TiCu2Ga in F-43m; WC; density of states N(E) averaged over approximately E_F ± 0.2 eV: 0.510 states/eV per atom; mean Fermi speed: 3.812 10⁵ m/s